{"compound": "a single Mn adatom on Mo(110) under 1.5% of biaxial tension", "method": "r2SCAN+rVV10", "shortest distance to an Mo atom at the most stable adsorption site [Å]": 2.61, "adatom z coordinate at its ground-state site, with the clean surface's topmost atom at z = 0 [Å]": 2.04, "q_Bader at the most stable adsorption site [e]": 0.22, "size of the adatom's Hirshfeld spin moment at its lowest-energy binding site [μB]": 4.39}